First-principles data

ScZrSi4 (space group F-43m) | HSE06 | lowest Γ-point phonon frequency excluding acoustic modes (imaginary reported as negative): 116.7 cm-1